{"compound": "tetragonal Nb8PdSi2Sb4", "space_group": "I-42m", "method": "DFT-r2SCAN", "bulk modulus [GPa]": 159}
{"compound": "Zn3Al2S6", "space_group": "C2", "method": "DFT-r2SCAN", "bulk modulus [GPa]": 60}